DFT results

Hf(CpH)(NH2)Cl adsorbed on Hf/N-terminated HfN(100) by rev-vdW-DF2 -> longest C-C bond length within the adsorbate 1.55 Å, Hf-Cl bond length within the adsorbate 2.51 Å, Hf-N bond length within the adsorbate 2.22 Å
chd adsorbed on Mo(110) precovered with 8.0 Cl per nm², 1.12 nm² cell, chd: 1,3-cyclohexadiene by rev-vdW-DF2 -> longest C-C bond length within the adsorbate 1.53 Å